Calculated properties

r2SCAN run on rhombohedral Ni₃PtGa₃Al in No. 146 finished: electron occupation of the 4p subshell per gallium atom = 2.3, centre of gravity of the occupied Ga 4p states with respect to the Fermi energy = -4.34 eV, electron occupation of the 3p subshell per aluminum atom = 2.2, centre of gravity of the occupied Al 3p states with respect to the Fermi energy = -4.23 eV
r2SCAN run on MgPt6In in P4/mmm finished: electron occupation of the 5d subshell per platinum atom = 9.0, centre of gravity of the occupied Pt 5d states with respect to the Fermi energy = -3.21 eV, electron occupation of the 5s subshell per indium atom = 1.2, centre of gravity of the occupied In 5s states with respect to the Fermi energy = -6.23 eV, electron occupation of the 5p subshell per indium atom = 2.1, centre of gravity of the occupied In 5p states with respect to the Fermi energy = -4.73 eV